First-principles data

(1 0 1)-oriented SnZr$_2$ surface (I4/mcm, tetragonal), slab thickness = 10.9 Å / DFT (r2SCAN) / mean distance to the nearest neighbour: 2.934 Å / distance between the film's outermost nuclei: 9.469 Å / shortest distance between two atoms: 2.899 Å
AlCo$_4$Mn$_3$ (I4/mmm, tetragonal), Ga-on-Al substitution, site fraction 1/4 / DFT (PBEsol) / lattice constant a: 3.966 Å / lattice constant c: 11.30 Å / mean distance from the doped site to its 8 nearest neighbours: 2.464 Å / change in volume per atom: 0.046 %